{"compound": "monoclinic Ce₃As₂N₂", "space_group": "C2/m", "method": "DFT (r2SCAN)", "size of the N NMR quadrupolar coupling CQ [MHz]": 0.146, "highest nuclear quadrupole resonance frequency of nitrogen [MHz]": 0.113}